{"formula": "Ga5N3O3", "sg": "No. 25", "xc": "DFT-HSE06", "E_f [eV/atom]": -1.12}
{"formula": "SnPtS4", "sg": "No. 10", "xc": "DFT-HSE06", "calculated E_gap [eV]": 0.50}
{"formula": "MgRuGa", "sg": "No. 107", "xc": "DFT-HSE06", "remark": "without LO-TO splitting", "highest-frequency Γ mode without LO–TO splitting [1/cm]": 325}
{"formula": "α-gallium oxide", "sg": "No. 167", "case": "+3% axial strain in the [1-100] direction", "xc": "DFT-PBEsol", "E_strain [meV atom⁻¹]": 7.075, "uniaxial tensile stress (negative in compression) [GPa]": 7.617}
{"formula": "lithium hydride", "sg": "No. 160", "case": "(0001)-plane biaxial strain: -4.5%", "xc": "DFT-PBEsol", "E_strain [meV atom⁻¹]": 12.26, "average in-plane normal stress (+ tensile, − compressive) [GPa]": -5.972}
{"formula": "L12 ZrPt3", "xc": "DFT-r2SCAN", "K0 [GPa]": 243}
{"formula": "Mg2BN2I", "sg": "C2/c", "xc": "WC", "E_f [eV/atom]": -1.15}
{"formula": "Hf3NbPd2", "sg": "No. 99", "xc": "r2SCAN+rVV10", "volume per atom [Å^3/atom]": 18.6}